Compound, Symmetry, Theory, Total magnetic moment per atom [Bohr magnetons per atom]
Mn₆Pd₆Ge₅, P6̄2m, PBE, 1.28